DFT results

LDA (VWN) gives 1T-vanadium(IV) sulfide an average DOS within approximately ±0.2 eV of the Fermi level of 0.731 states/eV per atom and an avg. Fermi velocity vF of 3.139 10⁵ m/s.

r²SCAN gives Hf2TiWC4 (C2/m) a calculated bandgap of 0.00 eV.